First-principles data

1. reaction Ru(EtCp)(dmpd)* → Ru(cyclo[C(CHCH3)CHCHCHCH])(dmpd)* + H* on Ru(0001), dmpd: 2,4-dimethylpentadienyl: harmonic transition-state theory on r2SCAN+rVV10//rev-vdW-DF2 (remark: the same calculation in rev-vdW-DF2 missed its lab check on barriers; an adsorbed state has a lower form, perhaps behind a barrier) log₁₀ of the forward rate constant k_f (s⁻¹) at 200 °C 9.9, log₁₀ of the forward rate constant k_f (s⁻¹) at 300 °C 10.4, log₁₀ of the forward rate constant k_f (s⁻¹) at 400 °C 10.7
2. the reaction Zn(C2H5)* + MoO2I2* → Zn(C2H5)I* + MoO2I* on Mo(110): harmonic transition-state theory on RPBE//rev-vdW-DF2 (remark: close to its periodic image, so may depend on the cell's size; no saddle, and the path may rise further; a reactant or product has no intact minimum) 200 °C forward rate constant per site at unit coverages, log10(k/s⁻¹) 2.9, 300 °C forward rate constant per site at unit coverages, log10(k/s⁻¹) 4.5, 400 °C forward rate constant per site at unit coverages, log10(k/s⁻¹) 5.6